DFT results

1. GaAl3N4 in #215: DFT (PBE) Hill-averaged shear modulus G_H 115.5 GPa, Young's modulus (Voigt–Reuss–Hill average) 287.7 GPa, elastic constant C11 275.3 GPa, elastic constant C12 144.5 GPa, elastic constant C44 169.1 GPa